When a surface Pt atom (bonded to 9 Pt, and to C of the adsorbate; 0.3 Å above the adsorbate-free surface's top heavy atom) beside the adsorbed product of the step SiMe3* → SiMe2* + Me* (earlier: SiMe3(NMe2) dissociates at its bond to NMe2) on bare Pt(111) (coverage 0.94 per nm²) is calculated with r2SCAN on r2SCAN+rVV10 geometries (remark: the program warned about the relaxation's electronic state; the product may have lower forms), the Bader charge of Pt (ground state) is 0.07 e and the Bader charge of Pt (with the core hole, counting its charge) is 0.09 e.
When vacancy-mediated migration of Pt in divanadium nitride (V2N) [No. 162] (occupying the V lattice site, associated with a missing V atom) is calculated with r2SCAN meta-GGA, the Bader charge of Pt (in the lowest state) is -0.76 e, the magnetic moment of Pt (in the lowest state) is 0 μB, the relaxation volume (in the lowest state) is 0.1 Å³, the shortest Pt-N distance (in the lowest state) is 2.10 Å and the shortest Pt-V distance (in the lowest state) is 2.63 Å.